First-principles data

formula, space group, system, theory, density of states within about 0.2 eV of the Fermi energy [states/eV per atom]
ZrPd7, Fm-3m, at 3 GPa, optB86b-vdW, 0.815